DFT results

atomic H on Al-precovered (15.8 nm⁻²) Al/Rh-terminated RhAl(110), slab cell with a surface area of 1.01 nm²
functional: rev-vdW-DF2
remark: the surface itself rearranges
shortest H–Al bond length between adsorbate and surface: 1.60 Å